NbPd2Pt (No. 139) by r²SCAN -> orbital-resolved DOS at EF for Nb 4d (eV⁻¹ per Nb atom) 1.10, orbital-resolved DOS at EF for Pd 4d (eV⁻¹ per Pd atom) 0.17, orbital-resolved DOS at EF for Pt 5d (eV⁻¹ per Pt atom) 0.23
NiPd7Pt4 (No. 164) by r²SCAN -> orbital-resolved DOS at EF for Ni 3d (eV⁻¹ per Ni atom) 0.37, orbital-resolved DOS at EF for Pd 4d (eV⁻¹ per Pd atom) 1.34, orbital-resolved DOS at EF for Pt 5d (eV⁻¹ per Pt atom) 1.35